Calculations on the aqueous cleavage of the As-O bond of As(OH)2-OAs(OH)2 (a cluster model of the native oxide of a III-V compound of As) by H3PO4 (reactants plus 3 explicit H2O, etchant conc. 1 M, direct non-adduct route) with LC-ωPBE-D3(BJ)/SMD//B3LYP-D4 (remark: this method missed its lab check; the change with temperature is unreliable) yield a log10(k_Eyring/s⁻¹) per bond at 80 °C with 1 mol/L etchant of 1.8 and a log10(k_Eyring/s⁻¹) per bond at 160 °C with 1 mol/L etchant of 2.3.
Calculations on the aqueous cleavage of the Si-Ge bond of Si(GeH3)(OH)2-GeH3 (a cluster model of SiGe) by HF with HCl (3 further explicit waters, etchant at 1 mol/L, its parts already together, associative path) with r2SCAN-D4/SMD//B3LYP-D4 (remark: this method missed its lab check; the change with temperature is unreliable; ωB97M-V's barriers for Ge and SiGe are far above those from measured etch rates) yield a log10 of the per-bond transition state theory rate in s⁻¹ at 80 °C with 1 M preformed etchant complex of 1.0.
With ωB97M-V/C-PCM//B3LYP-D4, we obtain for the aqueous reaction SiF₃-NHSiH₃ + H₃PO₄ + H₃O⁺ (Si–N cleavage, silicon nitride cluster model) (with 3 extra water molecules treated explicitly, 1 mol L⁻¹ preassembled etchant, via an associative pathway) (remark: this method missed its lab check; the change with temperature is unreliable; ωB97M-V's Si-N barriers are far below those from measured etch rates) a log10 of the per-bond transition state theory rate in s⁻¹ at 80 °C with 1 M preformed etchant complex of 4.0 and a log10 of the per-bond transition state theory rate in s⁻¹ at 160 °C with 1 M preformed etchant complex of 3.7.
Calculations on the aqueous oxidation of the Ge-Si bond of GeH2(SiH3)-SiH3 (a cluster model of SiGe) by HO2⁻ (2 further explicit waters, etchant at 1 mol/L, multistep oxidation) with PBE0-D3(BJ)/SMD//B3LYP-D4 (remark: this method missed its lab check; the change with temperature is unreliable; ωB97M-V's barriers for Ge and SiGe are far above those from measured etch rates) yield a log10(k_Eyring/s⁻¹) per bond at 80 °C with 1 mol/L etchant of 5.2.
With ωB97M-V/C-PCM//B3LYP-D4, we obtain for HF-mediated Si–O bond cleavage of SiH₃-OH in water (3 additional explicit water molecules, 1 M etchant, associative mechanism) (remark: this method missed its lab check; the change with temperature is unreliable) a log10(k_Eyring/s⁻¹) per bond at 80 °C with 1 mol/L etchant of 2.6.
Calculations on the aqueous cleavage of the Si-O bond of Si(OSiH3)2(OH)-OSiH3 (a cluster model of SiO2) by water (helped by H2PO4⁻) (3 further explicit waters, etchant at 1 mol/L, associative path) with ωB97M-V/C-PCM//B3LYP-D4 (remark: this method missed its lab check; the change with temperature is unreliable) yield a log10(k_Eyring/s⁻¹) per bond at 80 °C with 1 mol/L etchant of 3.0 and a log10(k_Eyring/s⁻¹) per bond at 160 °C with 1 mol/L etchant of 2.8.
With PBE0-D3(BJ)/SMD//B3LYP-D4, we obtain for the oxidation of the Ge–H bond in the Ge cluster model GeH(GeH₃)₂-H by H₂O₂ in aqueous solution (microsolvated by 2 additional waters, 1 mol/L etchant, concerted oxidation) (remark: this method missed its lab check; the change with temperature is unreliable; B3LYP-D4 and ωB97M-V disagree, so the saddle may be misplaced; ωB97M-V's barriers for Ge and SiGe are far above those from measured etch rates) a log10(k_Eyring/s⁻¹) per bond at 80 °C with 1 mol/L etchant of -6.7.
Calculations on the aqueous reaction Si(OH)₃-NHSiF₃ + F⁻ (Si–N cleavage, SiN_x cluster model) (3 additional explicit water molecules, 1 M etchant, associative mechanism) with ωB97M-V/C-PCM//B3LYP-D4 (remark: this method missed its lab check; the change with temperature is unreliable; ωB97M-V's Si-N barriers are far below those from measured etch rates) yield a log10(k_Eyring/s⁻¹) per bond at 80 °C with 1 mol/L etchant of 1.7.